r2SCAN with HSE06 band edges predicts that Cl at the O position in Ca2Ge3O8 in C2/m (site 4i at 0.39 0 0.54, in the growth that favours it most) has a defect formation energy at the valence band maximum (q = +1) of -1.37 eV and a defect formation energy at the valence band maximum (q = -1) of 7.69 eV.

r2SCAN+rVV10 predicts that GdH2Br in R-3m has a formation energy relative to the convex hull of 0.0 meV/atom, a cohesive energy (E_coh) of 3.85 eV per atom and a ρ_calc of 6.19 g/cm3.

r2SCAN predicts that Ba2Ru7O18 in P-1 has a total magnetic moment per atom of 0.00 Bohr magnetons per atom.

r2SCAN with HSE06 band edges predicts that H at an interstitial site in copper zinc silicon sulfide (Cu2ZnSiS4) in Pc has a ZPL energy for hole capture by the 0 charge state of 1.53 eV and a relaxation energy for hole capture in charge state 0 of 1.02 eV.

r2SCAN predicts that the (011) Sr2ZnF6 surface in Cmce (terminated by ZnF2 (out of Zn2F6), with a half layer of Sr, 3 F, a half layer of Sr and Zn2F6 beneath, from the bulk band edges) has an E_vac − E_VBM of 6.68 eV.

r2SCAN+rVV10 on a learned potential's paths gives Vac_In migration in luzonite-type In0.75Ga0.25As in P-43m (ion charge: 3, path: the easiest) a migration energy of 1.58 eV.

r2SCAN with HSE06 band edges gives N at the O position in RbOH·H2O in Cmc2_1 (site 4a at 0 0.47 0.1) an E(0/+1) - E_VBM of 1.53 eV, an E_CBM - E(0/+1) of 4.61 eV, an E(-1/0) - E_VBM of 2.25 eV and an E_CBM - E(-1/0) of 3.88 eV.

HSE06 predicts that CdC12N2H10Br2 in P-1 has a calculated energy band gap of an isolated layer of 2.41 eV.

r2SCAN+rVV10 with HSE06 band edges predicts that Sb vacancy in InAl2Sb3 in Cc (site 4a at 0.13 0.09 0.39, in the growth that favours it most) has a ΔHf (EF = E_VBM + Eg/2) of 2.20 eV.

r2SCAN predicts that the (110) surface of HfTi2Ni4Sb4 in I-42m (ending in Ni over Ti2Sb2, from the bulk band edges) has an E_vac − E_VBM of 4.73 eV.

DD-RSH-CAM predicts that a S vacancy defect in BaAl4S7 in Pmn2_1 (site 2a at 0 0.86 0.52) (remark: further charges may be stable) has an E(0/+2) - E_VBM of 2.17 eV and an E_CBM - E(0/+2) of 2.75 eV.

r2SCAN gives the (100) surface of PrCoGa in Pnma (ending in Pr over Co) an E_vac − EF of 2.48 eV.